Formula & Symmetry & Functional & Result \\
\hline
SnGeVO6 & P42nm & r2SCAN+U & elastic modulus c$_{11}$ 318 GPa; elastic modulus c$_{12}$ 194 GPa; elastic modulus c$_{13}$ 170 GPa; elastic modulus c$_{33}$ 486 GPa; elastic modulus c$_{44}$ 130 GPa; elastic modulus c$_{66}$ 234 GPa \\
C15H17N3O & P-1 & r2SCAN+rVV10 & elastic modulus c$_{44}$ 5.8 GPa; elastic modulus c$_{55}$ 6.5 GPa; elastic modulus c$_{66}$ 6.4 GPa; elastic modulus c$_{14}$ 2.1 GPa; elastic modulus c$_{15}$ -3.3 GPa; elastic modulus c$_{16}$ 0.6 GPa \\
Mg$_2$TiGeN$_4$ & Pmn2$_1$, orthorhombic & DFT-r2SCAN & elastic modulus c$_{44}$ 81.0 GPa; elastic modulus c$_{55}$ 79.8 GPa; elastic modulus c$_{66}$ 59.7 GPa \\
NZP-type CsZr$_2$(PO$_4$)$_3$ & - & DFT-r2SCAN & elastic modulus c$_{11}$ 149 GPa; elastic modulus c$_{12}$ 69.2 GPa; elastic modulus c$_{13}$ 103 GPa; elastic modulus c$_{33}$ 222 GPa; elastic modulus c$_{44}$ 84.3 GPa; elastic modulus c$_{14}$ -12.4 GPa \\